Computed values

According to LDA, LuB₁₂ [Fm3̄m] has a density of states within about 0.4 eV of the Fermi energy of 0.073 states/eV per atom.
According to r2SCAN, Cu₃Co₂Mo₃ [R32] (in the Mo₃Ir₂Cu₃ lattice) has a mean nearest-neighbour (NN) spacing of 2.534 Å and an average nearest-neighbor distance at the 12-coordinate Co site of 2.734 Å.
According to PBEsol, CuRh₂NbTi [Ama2] has a density of states within about 0.4 eV of the Fermi energy of 0.767 states/eV per atom.
At the HSE06 level, Mg2Ge2P3As [Pm] (-3% uniaxial strain along [001]) shows a volume of 23 Å3/atom.
According to PBEsol, CsLaSeTe [R3m] has a mh* (harmonic average over directions) of 0.548 m0.
According to rVV10, Sn₈AuAg [C222] has a computed E_gap of 0.0 eV.
According to PBEsol+DMFT, Ta5Mn4Ni [P4/mmm] has a maximum PM-phase persistent d-shell moment of 0.181 μB, a largest instantaneous d-shell magnetic moment of 1.756 μB and a mass enhancement factor of 1.231.
According to PBEsol, LiS [P63/mmc] (+1.5% biaxial strain in the (0001) plane) has a computed E_gap of 1.1 eV.
According to LDA, InSbS₃ [P3m1] (in the InSbSe₃ lattice) has a mh* (harmonic average over directions) of 0.669 m0.
According to vdW-DF2, InCoRh₂ [I4/mmm] has a net magnetic moment μ of 0.7 Bohr magnetons per atom.
According to HSE06, Sn₄AgPd₁₅ [P4/mmm] has a formation energy from the elements of -0.6 eV/atom.
At the LDA level, Cs5AuAsP [R-3m] (R-3m order with 100% unlike pairs) shows a computed E_gap of 0.5 eV.
According to PBEsol, In₂AuNi₃ [P6/mmm] (remark: without LO-TO splitting) has a highest Γ-point phonon frequency of 250 cm-1.
According to MACE-MPA-0 (machine-learned potential), CdNi5 [P-62m] has a formation energy from the elements of 0.1 eV/atom.
According to MS2, TiSc₂O [P6₃/mmc] (remark: doubtful: it includes the strain energy of another functional's geometry) has a formation energy from the elements of -1.5 eV/atom.
At the PBEsol level, NiSr₂O₄ [I4/mmm] (↑↓↑↓ spin stacking of (110) planes) shows a ρ of 5.634 g/cm3 and a mean nearest-neighbour (NN) spacing of 2.066 Å.
At the PBEsol level, Ge₇C [P4̄3m] ((111)-plane biaxial strain: -0.8%) shows a volume of 20 Å3/atom.
At the PBE0 level, PbGe₇SeTe₇ [Cm] (-4.5% [100] uniaxial strain) shows a computed E_gap of 1.3 eV.
According to HSE06, Ga₃Rh₂Fe [P4/mmm] has a density of states within about 0.2 eV of the Fermi energy of 0.173 states/eV per atom, a G_VRH of 106.1 GPa, a VRH Young's modulus of 272.8 GPa, a c11 of 347.9 GPa, a c12 of 142.8 GPa and a c13 of 141.3 GPa.
According to MS-B86bl, As₂S₂Se [Immm] has a volume of 22 Å3/atom.
According to PET-OMat-S (machine-learned potential), Mn2CuCd [F-43m] has a bulk elastic modulus of 85 GPa.
At the r2SCAN level, Zr2VN3 [Immm] (+1% uniaxial strain along [100], other dimensions held) shows a net magnetic moment μ of 0.3 Bohr magnetons per atom.
At the rVV10 level, C2H4N2S2 [P21/c] shows a computed smallest valence-to-conduction band gap at the same k-point of 2.125 eV.
According to r2SCAN, Pb4O2TeSe [Amm2] has a median optical transition energy of 3.076 eV.